{"formula": "O4 W1 Zn1", "sg": "P2/c, #13", "case": "Ge_Zn defect, 1 in 4", "xc": "HSE06", "calculated E_LUMO − E_HOMO [eV]": 2.138}